DFT results

When the reaction N-GaEt2* + NH3 + NH3 → N-GaEt(NH2)* + C2H6 + NH3 (co-reactant's ligand exchange; following N-H* + GaEt3 → N-GaEt2* + C2H6; the grafted Ga is bonded to one N and one NH2 of the surface) on β-Si3N4(0001) (NH2: 6.0/nm², NH: 6.0/nm²) (cell area 1.50 nm²) is calculated with r2SCAN+rVV10 (remark: other bonds change too), the highest occupied level of the slab (after the step, with any gaseous product gone, relative to vacuum) is -4.27 eV, the lowest unoccupied level of the slab (after the step, with any gaseous product gone, relative to vacuum) is -0.70 eV and the change in the cell's outward dipole (after the step, with any gaseous product gone, from the surface before the step) is 0.27 e Å. When the etch step (*O)3SiF + CF3(g) → (*O)2SiF(CF3) + *O• (CF3• breaking the Si-O back bond, from the Si side) on α-cristobalite SiO2(101) slab terminated with F at an areal density of 4.9 nm⁻² (cell area 1.63 nm²) is calculated with r2SCAN+rVV10, the highest occupied level of the slab (before the step, relative to vacuum) is -9.39 eV, the lowest unoccupied level of the slab (before the step, relative to vacuum) is -2.32 eV and the change in the cell's outward dipole (at the transition state, from the surface before the step) is -0.22 e Å.